Calculated properties

## Ru(0001), with a quarter layer of O in hcp hollows (2×2), surface Ru atom (bonded to 9 Ru, and to Cl of the adsorbate; 1.2 Å below the adsorbate-free surface's top heavy atom; one of 3 alike) beside the adsorbed product of the step HfCl4 → HfCl3* + Cl*, coverage 0.99 per nm²
r2SCAN on r2SCAN+rVV10 geometries results
remark: the product may have lower forms
Bader charge of Ru (ground state): 0.12 e
Bader charge of Ru (with the core hole, counting its charge): -0.17 e
range of the initial-state Ru 3d5/2 shifts over the like atoms (highest less lowest): 0.14 eV

## WSi2 (#139), interstitial Ru diffusion
DFT-r2SCAN results
Bader charge of Ru (in the lowest state): -2.77 e
magnetic moment of Ru (in the lowest state): 0.0 μB
relaxation volume (in the lowest state): 26.5 Å³
shortest Ru-Si distance (in the lowest state): 2.14 Å
shortest Ru-W distance (in the lowest state): 2.66 Å

## Mo2N (#141), Ru replacing Mo
DFT-r2SCAN results
Bader charge of Ru: 0.12 e
magnetic moment of Ru: 0.0 μB
relaxation volume: -0.3 Å³
shortest Ru-N distance: 2.08 Å

## Ru atom inserted into amorphous La2Si2O7, in the 0 charge state, mean over the most stable site of each cell
DFT-r2SCAN results
remark: a learned potential made the glass
Bader charge of Ru: 0.20 e
net spin moment: 1 μB

## Ru atom inserted into amorphous Al3O3N, in the +3 charge state, mean over the most stable site of each cell
DFT-r2SCAN results
remark: a learned potential made the glass
Bader charge of Ru: 1.21 e
net spin moment: 3 μB

## pristine RuAl(110), surface Ru atom (bonded to 6 Al and 4 Ru, and to O of the adsorbate; 0.1 Å above the adsorbate-free surface's top heavy atom) beside intact adsorbed WOCl4, coverage 1.00 × 10¹⁴ cm⁻²
r2SCAN on r2SCAN+rVV10 geometries results
remark: at best metastable, as a reacted form is lower
Bader charge of Ru (ground state): -1.47 e
Bader charge of Ru (with the core hole, counting its charge): -1.34 e

## Mo(110), with half a layer of O in threefold hollows (2×1), Ru atom (bonded to 6 C, and to 2 O and Mo of the surface) of intact adsorbed (benzene)(1,3-cyclohexadiene)ruthenium, coverage 0.89 per nm²
r2SCAN on r2SCAN+rVV10 geometries results
remark: partly dissociated, with a bond stretched by over 18%; at best metastable, as a reacted form is lower
Bader charge of Ru (ground state): 0.70 e
Bader charge of Ru (with the core hole, counting its charge): 0.42 e
adsorbate's gain of Bader electrons with the core hole (which overstates the charge transfer): 0.87

## Ru interstitial in a-SiBCN with 8% H, charge q = +1, average of all cells
DFT-r2SCAN results
remark: the glass is a bond-switching model; the guest binds to a flaw of the glass in some cells; charge or spin leaves the guest in some cells
Bader charge of Ru (at the start of migration): 0.26 e
net spin moment (at the start of migration): 1 μB
distance from Ru to its nearest atom (at the start of migration): 2.04 Å
strain energy of the glass (at the start of migration): 1.08 eV

## IrO2 (P42/mnm), Ru migration by the vacancy mechanism, on Ir's site, paired with a vacancy of Ir
DFT-r2SCAN results
Bader charge of Ru (in the lowest state): 2.00 e
magnetic moment of Ru (in the lowest state): 1.03 μB
relaxation volume (in the lowest state): -3.1 Å³
shortest Ru-O distance (in the lowest state): 1.86 Å